First-principles data

According to r2SCAN+U, Rb4CuHg3F12 (space group I4/mmm) has a rubidium electric field gradient (Vzz) of -2.11 ×10²¹ V/m², an EFG asymmetry (Rb) of 0.04, a magnitude of the Rb quadrupole coupling constant of 6.83 MHz, a max. NQR freq. (Rb) of 3.41 MHz, a copper electric field gradient (Vzz) of -22.9 ×10²¹ V/m² and an EFG asymmetry (Cu) of 0.00. According to r2SCAN+rVV10, C6H8CaO7 (space group C2/m) (remark: elastically unstable) has an elastic constant C11 of 79.4 GPa, an elastic constant C12 of 28.0 GPa, an elastic constant C13 of 20.4 GPa, an elastic constant C22 of 87.9 GPa, an elastic constant C23 of 16.1 GPa and an elastic constant C33 of 34.3 GPa. According to r2SCAN+U, monoclinic FeSrF4 (space group C2/c, monoclinic) has a G-modulus of 29.3 GPa, a modulus of elasticity of 77.7 GPa, a Poisson's ratio of 0.33, a calculated density of 4.22 g/cm³, a bulk modulus B of 74.1 GPa and a universal anisotropy of 0.10. At the r2SCAN meta-GGA level, orthorhombic SnNi (space group Pbam, orthorhombic) shows a resistivity–mean free path product along the worst axis of 41.6 ×10⁻¹⁶ Ω m². According to r2SCAN meta-GGA, tetragonal Pd3SrAs (space group P4/nmm, tetragonal) has a G-modulus of 36.3 GPa, a modulus of elasticity of 97.0 GPa, a Poisson's ratio of 0.34, a calculated density of 8.17 g/cm³, a bulk modulus B of 95.8 GPa and a universal anisotropy of 0.51. According to r2SCAN+rVV10, C24H48N2O2 (space group P-1) has a Pugh ratio (K/G) of 1.54, a compressional wave velocity of 4.36 km/s, a vt of 2.57 km/s, an average sound speed v_avg of 2.85 km/s, a characteristic Debye temperature Θ of 438 K and a κ_min of 1.4 W/(m·K). According to r2SCAN meta-GGA, orthorhombic Ga3Pd5Y2 (space group Cmc2_1, orthorhombic) has a resistivity–mean free path product along the worst axis of 54.9 ×10⁻¹⁶ Ω m². According to r2SCAN meta-GGA, Cs2CrUO6(IO3)2 (space group P21/c) has an enthalpy of formation of -1.72 eV/atom. At the r2SCAN+rVV10 shifted to the HSE06 gap level, triclinic C15H8ClNO2 (space group P-1, triclinic) shows a refractive index in the long-wavelength limit of 1.96, a high-frequency dielectric constant of 3.83, an index of refraction at 589 nm of 2.07, a birefringence in the long-wavelength limit of 0.732, a birefringence Δn at 589 nm of 0.892 and an Abbe no. of 9.9. According to r2SCAN+U, tetragonal Co2Na4Rb2O5 (space group P4_2/mnm, tetragonal) has a first-order pressure coefficient of the electronic gap of 84.4 meV/GPa, a theoretical band gap volume deformation potential of -3.95 eV, a theoretical hydrostatic deformation potential of the lowest direct gap (dE/d ln V) of -3.93 eV, a d(log moment)/d(log volume) of 0.08 and a bulk modulus B of 46.9 GPa. According to r2SCAN meta-GGA, monoclinic ordered CaPtIn0.5Ga1.5 (space group Cm, monoclinic) has a resistivity–mean free path product along the worst axis of 19.3 ×10⁻¹⁶ Ω m². At the HSE06 hybrid DFT level, rhombohedral InKH (space group R-3m, rhombohedral) shows a theoretical energy gap of 0.00 eV.